{"formula": "Ca3CSe", "sg": "Pm-3m", "case": "cell parameters taken from Ca3CTe", "xc": "DFT (LDA)", "lowest optical phonon at the zone centre (negative if imaginary) [cm⁻¹]": -48.73}
{"formula": "SrSnO3", "sg": "Imma", "xc": "DFT-PBEsol", "lowest optical phonon at the zone centre (negative if imaginary) [cm⁻¹]": 77.67, "mean electronic relative permittivity": 4.429, "long-wavelength refractive index (mean over directions)": 2.104}
{"formula": "ordered Si0.5Ge0.5", "sg": "P-3m1", "case": "biaxial ε_∥ = +1.5%, (0001) plane", "xc": "DFT-PBE", "lowest optical phonon at the zone centre (negative if imaginary) [cm⁻¹]": 48.51}
{"formula": "chalcopyrite CuGaSe2", "case": "+0.5% [001] uniaxial strain", "xc": "DFT-PBEsol", "lowest optical phonon at the zone centre (negative if imaginary) [cm⁻¹]": 63.66}
{"formula": "ordered Mg0.5Cd0.5S", "sg": "P3m1", "case": "-2% [11-20] uniaxial strain", "xc": "DFT-PBEsol", "lowest optical phonon at the zone centre (negative if imaginary) [cm⁻¹]": 57.07, "mean electronic relative permittivity": 5.030, "long-wavelength refractive index (mean over directions)": 2.243}
{"formula": "Ti3AlSi2", "sg": "P63/mmc", "xc": "PET-MAD-S 1.6 (machine-learned potential)", "lowest optical phonon at the zone centre (negative if imaginary) [cm⁻¹]": 77.60}
{"formula": "TiSi", "sg": "Cmmm", "case": "-3.6% uniaxial strain along [001], other dimensions held", "xc": "DFT-PBEsol", "lowest optical phonon at the zone centre (negative if imaginary) [cm⁻¹]": 168.0}
{"formula": "GaTe", "case": "two-dimensional (2D) nanosheet, +3% in-plane biaxial strain", "xc": "DFT-PBE", "lowest optical phonon at the zone centre (negative if imaginary) [cm⁻¹]": 45.82}
{"formula": "Ba2HfO4", "sg": "I4/mmm", "case": "-2% [001] uniaxial strain", "xc": "PET-OMat-S (machine-learned potential)", "lowest optical phonon at the zone centre (negative if imaginary) [cm⁻¹]": 85.70}
{"formula": "Ba3ZrSn2O9", "sg": "P-3m1", "xc": "MACE-MPA-0 (machine-learned potential)", "lowest optical phonon at the zone centre (negative if imaginary) [cm⁻¹]": 89.71}
{"formula": "HfVNb2N4", "sg": "P2/m", "xc": "PET-OMat-S (machine-learned potential)", "lowest optical phonon at the zone centre (negative if imaginary) [cm⁻¹]": -183.5}
{"formula": "KLaTi2O6", "sg": "I-42m", "xc": "MACE-MPA-0 (machine-learned potential)", "lowest optical phonon at the zone centre (negative if imaginary) [cm⁻¹]": -108.2}
{"formula": "NbZrSi2O8", "sg": "I-4m2", "xc": "SevenNet-0 (machine-learned potential)", "lowest optical phonon at the zone centre (negative if imaginary) [cm⁻¹]": 125.7}
{"formula": "ordered Cd0.5Zn0.5Se0.5Te0.5", "sg": "R3m", "case": "biaxial ε_∥ = -2.4%, (10-10) plane", "xc": "MACE-MPA-0 (machine-learned potential)", "lowest optical phonon at the zone centre (negative if imaginary) [cm⁻¹]": 30.55}
{"formula": "CuAu-ordered Ga2SbAs", "sg": "P-4m2", "case": "+1.6% biaxial strain in the (110) plane", "xc": "DFT-PBE", "lowest optical phonon at the zone centre (negative if imaginary) [cm⁻¹]": 61.46}
{"formula": "NiZnSn2", "sg": "P-3m1", "xc": "DFT-PBEsol", "lowest optical phonon at the zone centre (negative if imaginary) [cm⁻¹]": 121.2}